| Compound | System | Functional | Remark | Al 2p BE shift vs. pristine crystal [eV] | Initial-state Al 2p binding-energy shift with respect to the pristine crystal [eV] | Final-state contribution to the Al 2p core-level shift relative to the perfect crystal [eV] |
|---|---|---|---|---|---|---|
| sapphire (Al2O3) | Hf_Al–Ge_Al complex, charge -2, atom: Al with 3 O at 1.79 Å, 2.5 Å from the defect | r²SCAN ΔSCF | such values missed their lab check, which had only other elements | -1.36 | -0.88 | -0.48 |